Calculated properties

In/InGaAs$_2$(001) interface
functional: r2SCAN with HSE06 band edges
remark: this method failed a lab check: a barrier's change between two contacts on one III–V crystal; this method failed a lab check: a barrier's change between two nitrides or other such compounds on Si or Ge
electron Schottky barrier: 0.09 eV
hole Schottky barrier: 0.42 eV

tetragonal YSi$_2$(001) deposited on hexagonal CdS(10$\bar{1}$0)
functional: r2SCAN+rVV10
minimum distance across the interface d$_{min}$: 2.67 angstrom
interface dipole Δ: -0.63 eV

NiAs(10$\bar{1}$0) deposited on BaSiO$_3$(001)
functional: r2SCAN+rVV10
minimum distance across the interface d$_{min}$: 2.01 angstrom
interface dipole Δ: 1.70 eV

Pr(0001) deposited on AlN(10$\bar{1}$0)
functional: r2SCAN+rVV10
minimum distance across the interface d$_{min}$: 2.56 angstrom
interface dipole Δ: -0.24 eV

NbB$_2$/4H-SiC(000$\bar{1}$) interface
functional: r2SCAN with HSE06 band edges
remark: this method failed its lab check
electron Schottky barrier: 0.60 eV
hole Schottky barrier: 2.53 eV

2D heterostructure PtSeS/WSTe
functional: HSE06 with r2SCAN's spin-orbit shift
remark: unreliable, as it has next to no gap
calculated band gap of WSTe: 1.649 eV
calculated band gap of PtSeS: 2.111 eV

tetragonal MoO$_2$(001) deposited on TiN(100)
functional: r2SCAN+rVV10
work of separation (WoS): 2.05 J/m²
minimum distance across the interface d$_{min}$: 1.93 angstrom
contact potential: 1.37 eV

Cu(111) contact to ML MoS$_2$
functional: r2SCAN+rVV10
ideal work of separation (unrelaxed): 1.027 J/m²
out-of-plane spacing between the 2D layer and the electrode: 2.309 angstrom
WF of the contact: 4.919 eV
vacuum level shift on adding the 2D layer: -0.204 eV

HfO$_2$(010) (Pbca) deposited on 4H SiC(11$\bar{2}$0)
functional: r2SCAN+rVV10
work of separation (WoS): 4.31 J/m²
minimum distance across the interface d$_{min}$: 1.66 angstrom
interface dipole Δ: -0.27 eV

ZrRu on GaN(0001)
functional: r2SCAN
interfacial energy: 1.38 J/m²

amorphous Al0.7Zr0.3O1.41N0.16 on GaN
functional: r2SCAN with hybrid band edges
remark: a learned potential made the glass
hole barrier height: 0.748 eV

crystalline TiC deposited on amorphous HfSiO$_4$, interfacial oxygen 7 nm⁻²
functional: r2SCAN
remark: a learned potential made the glass
Φ$_m$,vac (separated metal slab): 4.864 eV

Ni(111) in contact with Y$_2$O$_3$(110)
functional: r2SCAN+rVV10
remark: this method failed a lab check: a work of adhesion's change between two substrates
interfacial cleavage energy: 1.53 J/m²
W$_{adh}$ (upper limit 2 × metal surface energy): 1.53 J/m²
wetting angle: 112 deg

As(01$\bar{1}$2) contact to ML ZrNCl
functional: r2SCAN+rVV10 with HSE06 band edges
remark: this method failed a lab check: a barrier's change between two contacts, against spectra
electron Schottky barrier: 0.222 eV
hole Schottky barrier: 2.659 eV

junction between In$_{0.8125}$Al$_{0.125}$Ga$_{0.0625}$As and InGaAs (75% In), coherently strained to (001)-oriented In$_{0.9375}$Ga$_{0.0625}$P
functional: HSE06+SOC
conduction band offset of In$_{0.75}$Ga$_{0.25}$As with respect to In$_{0.8125}$Al$_{0.125}$Ga$_{0.0625}$As: -0.138 eV
valence band offset of In$_{0.8125}$Al$_{0.125}$Ga$_{0.0625}$As with respect to In$_{0.75}$Ga$_{0.25}$As: -0.049 eV
calculated band gap of In$_{0.8125}$Al$_{0.125}$Ga$_{0.0625}$As: 0.640 eV
calculated band gap of In$_{0.75}$Ga$_{0.25}$As: 0.453 eV

interface between amorphous BTaO$_4$ and ML WS$_2$
functional: r2SCAN with hybrid band edges
remark: a learned potential made the glass; this method failed its lab check
electron barrier height: 1.041 eV
hole barrier height: 3.39 eV

HfSi/3C-SiC(110) interface
functional: r2SCAN
interfacial energy: 2.67 J/m²

Th$_3$N$_4$(0001) deposited on SrIn$_2$O$_4$(001)
functional: r2SCAN+rVV10
work of separation (WoS): 1.39 J/m²
minimum distance across the interface d$_{min}$: 2.30 angstrom
interface dipole Δ: 1.02 eV

CuGaSe$_2$(110)/ZnSiAs$_2$(110) heterostructure
functional: HSE06
remark: not checked against measurements
valence band offset of CuGaSe$_2$ with respect to ZnSiAs$_2$: -0.22 eV
conduction band offset of CuGaSe$_2$ with respect to ZnSiAs$_2$: -0.54 eV

interface between amorphous Dy$_{0.7}$Si$_{0.3}$O$_{1.65}$ and 4H-SiC
functional: r2SCAN
remark: a learned potential made the glass
density ρ of the insulating film: 6.692 g/cm3
insulator's high-frequency relative permittivity ε$_∞$: 3.340

MgTiO$_3$(10$\bar{1}$4)/cubic SrZrO$_3$(110) heterostructure
functional: r2SCAN+rVV10 with HSE06 band edges
valence band offset of MgTiO$_3$ with respect to SrZrO$_3$: -0.45 eV
conduction band offset of MgTiO$_3$ with respect to SrZrO$_3$: -0.03 eV

WSi2 on GaP(110)
functional: r2SCAN with HSE06 band edges
remark: this method failed a lab check: a barrier's change between two contacts on one III–V crystal; this method failed a lab check: a barrier's change between two nitrides or other such compounds on Si or Ge
electron Schottky barrier: 1.14 eV
hole Schottky barrier: 1.09 eV

crystalline Mo3HfN4 on amorphous HfO2
functional: r2SCAN
remark: a learned potential made the glass; this method failed its lab check
eWF: 3.811 eV

Al0.25Ga0.75As/InAs0.125P0.875 on In0.3125Ga0.6875As(001)
functional: HSE06+SOC
conduction band offset of InAs$_{0.125}$P$_{0.875}$ with respect to Al$_{0.25}$Ga$_{0.75}$As: -0.273 eV
valence band offset of Al$_{0.25}$Ga$_{0.75}$As with respect to InAs$_{0.125}$P$_{0.875}$: 0.242 eV
calculated band gap of Al$_{0.25}$Ga$_{0.75}$As: 1.285 eV
calculated band gap of InAs$_{0.125}$P$_{0.875}$: 1.254 eV